Simulation summary

* CuAl5S8 thiospinel: DFT (r2SCAN) copper phonon band centre 133 1/cm, aluminum phonon band centre 291 1/cm, sulfur phonon band centre 279 1/cm
* CaB2N2H10 [C2]: r2SCAN+rVV10 and r2SCAN second-order elastic constant C11 49.6 GPa, second-order elastic constant C12 10.7 GPa, second-order elastic constant C13 13.5 GPa, second-order elastic constant C22 34.5 GPa, second-order elastic constant C23 12.3 GPa, second-order elastic constant C33 39.1 GPa
* Ag2SiO3 (silver metasilicate) [P2_12_12_1]: DFT (r2SCAN) (remark: signs depend on the cell's orientation) piezo coefficient d14 2.2 pC/N, piezo coefficient d25 -2.7 pC/N, piezo coefficient d36 17.6 pC/N
* silver bismuth rhodium oxide (AgBi2RhO6) [R3], mobile electrons: HSE06 + spin-orbit coupling Seebeck coefficient S at T = 900 K and doping concentration 1e+18 cm⁻³ -303 μV K⁻¹, Seebeck coefficient S at T = 900 K and doping concentration 1e+19 cm⁻³ -469 μV K⁻¹, Seebeck coefficient S at T = 900 K and doping concentration 1e+20 cm⁻³ -321 μV K⁻¹, Seebeck coefficient S at T = 900 K and doping concentration 1e+21 cm⁻³ -138 μV K⁻¹
* Ca4PNSe [Cmcm], mobile electrons: r2SCAN + spin-orbit coupling Seebeck coefficient S at T = 900 K and doping concentration 1e+18 cm⁻³ -538 μV K⁻¹, Seebeck coefficient S at T = 900 K and doping concentration 1e+19 cm⁻³ -344 μV K⁻¹, Seebeck coefficient S at T = 900 K and doping concentration 1e+20 cm⁻³ -163 μV K⁻¹
* TiFeRuGe [F-43m]: DFT (r2SCAN) mean Ti on-site force constant 214 N/m, mean Fe on-site force constant 183 N/m, mean Ru on-site force constant 271 N/m, mean Ge on-site force constant 183 N/m
* Ba2MgZrS5 [Cmc21]: r2SCAN+rVV10 and r2SCAN (remark: signs depend on the cell's orientation) e15 coefficient 0.19 C/m², e24 coefficient 0.06 C/m², e31 coefficient -0.10 C/m², e32 coefficient 0.20 C/m², e33 coefficient 0.52 C/m²
* Bi2O2S (bismuth oxysulphide) [I4/mmm]: hybrid DFT (HSE06) ion-clamped dielectric constant 9.23, optical index n 3.04, optical anisotropy Δn 0.280, normal-incidence reflectivity from ε_∞ 0.255, electronic polarizability α_e 15.5 Å³ per formula unit